Within r2SCAN, diffusion of the pair of substitutional S and a vacancy on Al sites along the Σ5 (310)[001] symmetric tilt grain boundary in CsCl-type IrAl (remark: not checked against measurements) is found to have a segregation energy from the same defect in bulk IrAl (negative if bound) of -2.22 eV.